HISS predicts that Ba₄CaZn intermetallic [P4/mmm] has a calculated band gap of 0.00 eV.

HSEsol predicts that a (112̄0)-oriented surface of Sr₂PtNiO₆ (strontium platinum nickel oxide) [R3̄] (5.6 Å thick) has a calculated band gap of 1.17 eV.

DFT (PBEsol) gives the (100) surface of Ir2CoNi [I-4m2] (5.4 Å film) a calculated band gap of 0.00 eV.

HSE06 hybrid DFT gives a (010)-oriented surface of SrInClBr₂ [P2₁/m] (9.4 Å thick) a calculated band gap of 4.26 eV.